Computed values

monoclinic ZrO2 (P21/c), vacancy on O's site, fourfold O site, neutral, 1e20 defects/cm³, averaged over directions by PBEsol (partly with r2SCAN force constants) + T-matrix and Boltzmann transport (remark: the same calculation in r2SCAN missed its lab check; the host's anharmonic force constants fit less well than usual; a lower structure may have been missed; this charge state may not be the stable one) -> 300 K lattice thermal conductivity with phonon MFPs boundary-limited to 20 nm 4.98 W/m·K, 300 K lattice thermal conductivity with phonon MFPs boundary-limited to 100 nm 7.29 W/m·K, 300 K lattice thermal conductivity with phonon MFPs boundary-limited to 1000 nm 9.50 W/m·K
Ti atom dissolved interstitially in amorphous Al3O3N, averaged over the lowest-energy site in each cell by PBEsol on r2SCAN geometries (remark: not checked against measurements; a learned potential made the glass; charge or spin leaves the guest in some cells; an electronic state is unsure) -> trap level E_t − E_v (+1/+2) 2.48 eV
gaseous MoH2Cl2, name: dichlorodihydridomolybdenum by binary-encounter-Bethe (BEB) theory on G0W0 levels//ωB97X-D3(BJ) (remark: not checked against measurements) -> total ionization cross section at an incident electron energy of 70 eV 12.9 Å², total ionization cross section at an incident electron energy of 100 eV 12.3 Å², total ionization cross section at an incident electron energy of 200 eV 9.59 Å², total ionization cross section at an incident electron energy of 500 eV 5.54 Å², total ionization cross section at an incident electron energy of 1000 eV 3.33 Å²
interfacial Cr in the Mo(110)/Si3N4(0001) coincidence interface (beta polymorph of Si3N4), Mo replaced by a solute atom 1.2 Å from the interface, coverage one solute per 1.05 nm², 15 and 2 surface cells matched, relative rotation 19.5°, Si3N4 strained 3.6% and 1.5% by DFT-r2SCAN (remark: not checked against measurements; an idealized interface, with no sites tried inside the Si3N4) -> dopant or impurity segregation energy, bulk Mo substitutional site as zero (negative if trapped) -0.59 eV
protolysis of Al(CH3CH(CH3)O)(CH3)2 by CH3CH2OH in the gas phase, giving Al(CH3CH2O)(CH3)2 and CH3CH(CH3)OH by CCSD(T)//ωB97X-D3(BJ) -> 298 K reaction enthalpy 0.6 kJ mol⁻¹
single-layer SnS-type Ge2STe with upper Ge/S and lower Ge/Te atoms, in a form that is relaxed from a start with the two planes slid opposite ways, and the metals close together between the chalcogens, on the polar form's lattice by DFT-r2SCAN (remark: not checked against measurements; the gap closes away from the polar form, so it's sensitive to the k-mesh) -> relative energy E_rel with the polar configuration as reference -98.04 meV per 4-atom cell
rutile SnO2 (P42/mnm), Ir on Sn's site, charge +1, spin 1, about D2h symmetry by r2SCAN on HSE06 geometries -> integrated spin density summed over all Ir sites 1.13 electrons, integrated spin density summed over all O sites 0.87 electrons, integrated spin density summed over all Sn sites 0.00 electrons
amorphous In-Zn oxide (In:Zn = 1:3), Zn atom (neighbours O at 1.94, 1.98 and 1.99 Å; H at 1.64 Å; nearest metal Zn at 2.80 Å; 1.64 Å from the defect) at an O vacancy holding one H (charge -1; as H on metal; the missing O was bonded to 1 In and 3 Zn; nearest metals Zn at 1.9 Å, Zn at 2.0 Å, Zn at 2.1 Å, In at 2.2 Å and Zn at 3.1 Å) by LAK ΔSCF on r2SCAN geometries (remark: not checked against measurements; a learned potential made the glass; it may ionize in a larger cell; metals trap two of the electrons, and in HSE06 such forms are almost never as stable as charge +1; without the cell's charged background, about 0.2 eV higher per unit of positive charge) -> Zn 2p binding energy relative to the average for zinc in the defect-free film 0.00 eV
cubic W (Im-3m), random substitution of tungsten by sulfur, N_defects/N_sites = 12.0/100 by DFT-PBEsol (remark: not fully relaxed) -> g(E_F), electronic density of states per atom at the Fermi level 0.53 states/(eV atom)
O at an interstitial site near the interface between the MoS2 monolayer and its amorphous HfO2 overlayer, 0.1 Å into the monolayer MoS2 from interface 1, bonded to 1 S at charge 0, bonded to 1 H + 1 Hf at charge -2 by TASK (remark: one site in one model; one charge is only metastable; the same calculation in HSE06 missed its lab check) -> energy separation from the monolayer MoS2 VBM up to the (0/-1) transition level 1.95 eV
amorphous In-Ga-Zn oxide (In:Ga:Zn = 2:1:2), Zn atom (bonded to 4 O; 2.36 Å from the defect) at interstitial H (charge -1; as a hydroxyl; nearest metals Ga at 2.3 Å, Zn at 2.4 Å, In at 2.9 Å, Zn at 3.1 Å and In at 3.3 Å) by DFT-r2SCAN (remark: not checked against measurements; a learned potential made the glass; the structure isn't a minimum in HSE06; metals trap two of the electrons, and in HSE06 such forms are almost never as stable as charge +1; includes a lasting rearrangement of the glass; without the cell's charged background, about 0.2 eV higher per unit of positive charge; with the core hole its sign may differ) -> Zn 1s BE shift (initial state only) vs. mean Zn BE of the defect-free film -0.05 eV, Zn 1s binding energy shift in the initial-state approximation, relative to the same atom without the defect 0.12 eV
amorphous Ga-Zn oxide (Ga:Zn = 2:1), O atom (bonded to 2 Ga and 2 Zn at 1.89 to 2.25 Å), defect-free, quenched sample 6 by r2SCAN with semicore states (remark: such values missed their lab check; a learned potential made the glass) -> ¹⁷O quadrupole coupling C_Q (eQV_zz/h) 2.76 MHz
bimolecular gas-phase exchange MoO2I2 + BCl3 → MoO2ClI + BCl2I by r2SCAN-D4//ωB97X-D3(BJ) (remark: not checked against measurements; a lower saddle may exist) -> TS enthalpy at 298 K relative to separated reactants (singlet pathway, step 2 of 2) 66.7 kJ mol⁻¹
Ir(hfac)(CO)2/O3 thermal ALD process for Ir on Ir(211), doses: 10 Pa for 2 s then 100 Pa for 10 s, with 5 s purges, hfac: hexafluoroacetylacetonate by a mean-field microkinetic model on r2SCAN+rVV10//rev-vdW-DF2 (worse than guessing on published processes) (remark: this model missed its lab check; every site acts as a step edge in the model; the precursor already loosens a ligand as it lands; the model has no sink for the precursor's carbon, so any that stays limits growth; crowding rests on a rough rule; saturation is unsure, as dense layers rebuild the surface; no growth of Ir, with solid IrO2 favoured; that may be false, as this functional puts deposition too far uphill) -> net growth per cycle (GPC) of Ir at 100 °C 0.00 atoms/nm², net growth per cycle (GPC) of Ir at 200 °C 0.00 atoms/nm², net growth per cycle (GPC) of Ir at 300 °C 0.00 atoms/nm²
CH3CCHC(CH3)O on Al-terminated NiAl(100) by rev-vdW-DF2 -> net Bader charge of the adsorbate -2.18 e, Δφ on adsorption at 1.0 nm² per adsorbate -0.39 eV, highest unscaled harmonic adsorbate frequency ω_max 3038 cm⁻¹
pristine (10-10) surface of wurtzite ZnO, ordered monolayer of the carboxylic acid C19H38O2 (R-COOH → RCOO* + H*, R = octadecyl, H* on a surface anion), 3.98 × 10¹⁴ molecules/cm², 2 per cell by BEEF-vdW on rev-vdW-DF2 geometries (remark: not checked against measurements) -> per-molecule reaction energy ΔE_r (from the uncoated surface and gaseous reactant, ΔE_r < 0 favorable) -3.09 eV
amorphous In-Ga-Zn oxide (In:Ga:Zn = 2:1:3), O atom (bonded to 1 In, 1 Ga and 2 Zn; 2.99 Å from the defect) at an O vacancy (charge 0; the missing O was bonded to 1 In and 3 Zn; nearest metals In at 1.4 Å, Zn at 1.9 Å, Zn at 2.0 Å, Zn at 2.2 Å and Zn at 3.2 Å) by DFT-r2SCAN (remark: such values missed their lab check; a learned potential made the glass) -> ¹⁷O quadrupole coupling C_Q (eQV_zz/h) -1.88 MHz, asymmetry parameter η of the electric field gradient tensor 0.74
Mg3CdTe4 (P-43m), interstitial Ag, an ordered alloy by r2SCAN+rVV10 (remark: the guest may have taken a host atom's site) -> Q_Bader(Ag), q = -1 0.11 e
amorphous Ga-Zn-O with Ga:Zn = 5:1, Zn atom (bonded to 5 O; 3.86 Å from the defect) at an O vacancy (charge +2; the missing O was bonded to 3 Ga; nearest metals Ga at 2.0 Å, Ga at 2.2 Å, Ga at 2.2 Å, Ga at 3.1 Å and Ga at 3.6 Å) by DFT-r2SCAN (remark: such values missed their lab check; a learned potential made the glass) -> ⁶⁷Zn quadrupolar coupling constant C_Q -11.7 MHz, asymmetry parameter η of the electric field gradient tensor 0.72
hexagonal GaN (P6_3mc), N vacancy at the threading edge (a-type) dislocation, Burgers vector 1/3⟨11-20⟩, line along [0001], glide plane (1-100), core structure: 8 ring, one defect per 10.4 Å of line by DFT-r2SCAN -> lowest-energy site to core center distance (q = +1) 0.3 Å, Voronoi excess volume, before segregation, of its most favourable core site at charge +1 4.4 %
InP (F-43m), Fe on In's site at the In core of the 30° Shockley partial, Burgers vector 1/6⟨112⟩, line along ⟨110⟩, glide plane (111), core structure: glide set, with its core atoms paired along the line, one defect per 16.7 Å of line by DFT-r2SCAN (remark: this method missed its lab check in Si) -> dislocation binding energy of the defect with charge 0, positive if attractive 0.26 eV
cubic Nb (Im-3m), substitutional Ru on the Nb site at the 1/2⟨111⟩ 71° mixed dislocation, b = 1/2⟨111⟩, line direction ⟨111⟩, slip plane (110), defect spacing of 8.5 Å along the line by DFT-PBEsol -> Ru nearest-neighbour distance in bulk 2.78 Å, Lowdin charge of Ru, bulk 0.14 e
CdTe (F-43m), in tension along [221], other stresses relaxed by DFT-r2SCAN -> transverse strain ε_[1-10] under an applied tensile strain of 1% -0.1 %, transverse strain ε_[1-10] under an applied tensile strain of 2.5% -0.2 %, transverse strain ε_[1-10] under an applied tensile strain of 5% -0.2 %, transverse strain ε_[1-10] under an applied tensile strain of 7.5% -0.3 %, transverse strain ε_[1-10] under an applied tensile strain of 10% -0.3 %, transverse strain ε_[1-10] under an applied tensile strain of 12.5% -0.1 %
ZrO2 in the tetragonal P42/nmc structure with Y replacing 12.5% of the cations, charge-balanced by vacancies on 3.12% of the O sites, -2% biaxial strain relative to the polar phase's (001) plane, lowest-energy orientation for this phase, one Zr28Y4O62 SQS cell by r2SCAN+rVV10 -> ECN(Y) 7.8, mean bond distance of Y to its bonded neighbours 2.322 Å, ECN(Zr) 6.8, mean bond distance of Zr to its bonded neighbours 2.151 Å, ECN(O) 3.5, mean bond distance of O to its bonded neighbours 2.168 Å
wurtzite AlN (P63mc), Ga on Al's site next to Zn on Al's site, charge 0, spin 1/2, about Cs symmetry, nucleus: Ga with 4 N at 1.94 to 1.95 Å, part of the defect, 4.9 Å from the atom with the most spin by PBEsol on HSE06 geometries -> ⁶⁹Ga quadrupolar coupling constant C_Q 4.33 MHz, site spin magnetisation (Voronoi-cell integration) 0.005 electrons
reaction Ni(EtCp)2(g) + 2 SiH4(g) → NiSi2(s) + 2 cyclo[C(CHCH3)CHCHCHCH](g) + 5 H2(g) by ωB97M-V with measured sublimation enthalpies and rev-vdW-DF2's formation energy of the solid (remark: this method missed its lab check) -> 298 K reaction enthalpy 0.21 eV
amorphous In-Ga-O with In:Ga = 1:5, Ga atom (bonded to 4 O; 3.38 Å from the defect) at an O vacancy (charge 0; the missing O was bonded to 1 In and 2 Ga; nearest metals Ga at 1.5 Å, In at 1.8 Å, Ga at 2.3 Å, Ga at 3.2 Å and Ga at 3.4 Å) by LAK on r2SCAN geometries (remark: such values missed their lab check; a learned potential made the glass) -> ⁷¹Ga QCC (C_Q) 12.1 MHz
isolated Ti atom adsorbed at the B-type ledge of Cu(111) (triangular microfacet geometry) by transition-state theory on RPBE with r2SCAN+rVV10's prefactor (remark: the same calculation in r2SCAN+rVV10 missed its lab check on barriers; only a scale, as the barrier is under 3 kT) -> terrace diffusion hop rate per path at 25 °C 7.2e+11 s⁻¹, terrace diffusion hop rate per path at 100 °C 8.6e+11 s⁻¹, terrace diffusion hop rate per path at 250 °C 1.1e+12 s⁻¹, terrace diffusion hop rate per path at 400 °C 1.2e+12 s⁻¹
Co(CH2CHCH2)(CO)3 + TiCl4 → CoCl(CO)3 + Ti(CH2CHCH2)Cl3 ligand-exchange transition state in the gas phase, reaction path with spin multiplicity 3, step 1 of 2 by ωB97X-D3(BJ) -> scissile Co–C bond distance 2.03 Å, Mayer bond order (MBO) of the Co–C bond cleaved during the reaction 0.94, scissile Ti–Cl bond distance 2.17 Å, Mayer bond order (MBO) of the Ti–Cl bond cleaved during the reaction 1.13, Co–Cl separation for the bond created by the reaction 3.72 Å, Mayer bond order of the new Co–Cl bond made by the reaction 0.02
penetration of atomic nitrogen into the silicon-terminated (021) surface of ZrSi2, axes c < a < b, the most weakly bound atom of an adsorbed layer of 9.8 N atoms/nm² (6 per cell), with the others left on the surface, from its most stable site up to 2.58 Å deep to that 2.58 to 5.16 Å deep by r2SCAN+rVV10 + harmonic transition-state theory on rescaled rev-vdW-DF2 geometries and vibrations (remark: not checked against measurements; the layer reconstructs the surface, and other reconstructions may be lower; metastable, as a structure with one of the layer's atoms under the surface lies lower) -> base-10 logarithm of the rate constant in s⁻¹ at 200 °C -13.3, base-10 logarithm of the rate constant in s⁻¹ at 300 °C -8.7, base-10 logarithm of the rate constant in s⁻¹ at 400 °C -5.5
amorphous Ga-Zn-O with Ga:Zn = 1:1, Zn atom (bonded to 4 O; 3.85 Å from the defect) at an O vacancy holding one H (charge -1; as H on metal; the missing O was bonded to 2 Ga and 1 Zn; nearest metals Ga at 1.4 Å, Ga at 2.0 Å, Zn at 2.0 Å, Ga at 3.3 Å and Ga at 3.5 Å) by DFT-r2SCAN (remark: not checked against measurements; a learned potential made the glass; metals trap two of the electrons; includes a lasting rearrangement of the glass; without the cell's charged background, about 0.2 eV higher per unit of positive charge; with the core hole its sign may differ) -> Zn 1s BE shift (initial state only) vs. mean Zn BE of the defect-free film -0.38 eV, Zn 1s binding energy shift in the initial-state approximation, relative to the same atom without the defect 0.04 eV
gas-phase ligand exchange Nb(N(CH3)2)5 + AlH(CH3)2 → NbH(N(CH3)2)4 + Al(N(CH3)2)(CH3)2 by ωB97X-D3(BJ) -> bond length r(Nb–N) (reactant 1, reacting bond) 2.03 Å, Mayer bond order of the reacting Nb-N bond in the first reactant 0.93, Hirshfeld charge q_Nb in reactant 1 0.85 e, bond distance d(Al–H) (reactant 2, reacting bond) 1.59 Å, Mayer bond order of the reacting Al-H bond in the second reactant 0.94, Hirshfeld charge at the Al center of the second reactant 0.55 e